Calculated properties

Bi incorporated on the Se sublattice (Bi_{Se}) in S3 Se1 Sn2 in R-3m (sublattice concentration 1/4) was studied in r2SCAN+D3(BJ) (remark: doubtful: the moment doesn't fit the electron count, so bands are partly filled on this k-mesh), where its net spin magnetisation per cell equals 0.678 μ_B and its max. atomic spin moment m_s equals 0.142 μ_B. Ge incorporated on the Al sublattice (Ge_{Al}) (site 2 of 3) in Al3 B2 Ga1 P6 in Cm (sublattice concentration 1/9) was studied in GGA-PBE, where its calculated largest energy gap near the Fermi level equals 0.707 eV and its calculated gap between the highest occupied and lowest unoccupied levels equals 0.000 eV. The (111) surface of FeCo3 in Pm-3m (4.0 Å film) was studied in GGA-PBEsol, where its mean density of states in a window of roughly ±0.2 eV centred on E_F equals 1.426 states/eV per atom, its spin polarisation near the Fermi level equals -69.40 % and its max. atomic spin moment m_s equals 2.654 μ_B. Ga incorporated on the Ge sublattice (Ga_{Ge}) in Fe2 Ge1 O4 in Fd-3m (sublattice concentration 1/4) was studied in GGA-PBE, where its lattice parameter along the a axis equals 8.458 Å, its avg. dopant–NN distance (4 neighbors) equals 1.880 Å and its ΔV_atom/V_atom equals 0.149 %. Au1 Cu1 Sn8 in C222 was studied in PET-MAD-S 1.6 (machine-learned potential) (remark: without LO-TO splitting), where its highest-frequency Γ mode without LO–TO splitting equals 152 cm-1. Hf1 Ni2 Sn2 Ti1 in Pmn21 was studied in GGA-PBE, where its formation energy per atom equals -0.57 eV/atom. A neutral Fe vacancy in VFeSb in F-43m (24-atom cell) was studied in GGA-PBEsol, where its mean outward NN displacement Δr around the defect equals -0.039 Å and its maximum host-atom displacement equals 0.156 Å. Ag1 Mn1 O4 P1 in P-1 was studied in GGA-PBE, where its calculated largest energy gap near the Fermi level equals 0.523 eV and its calculated gap between the highest occupied and lowest unoccupied levels equals 0.523 eV.